First-principles data

Task: estimate the GGA-PBE result for Ge3C2 in Cm.
Answer: a-axis lattice constant 19.45 Å, lattice parameter b 3.082 Å, length of lattice vector c 4.867 Å, crystallographic density Dx 5.673 g/cm3, avg. NN distance rNN 1.949 Å and interaxial angle β in the conventional cell 103.9 °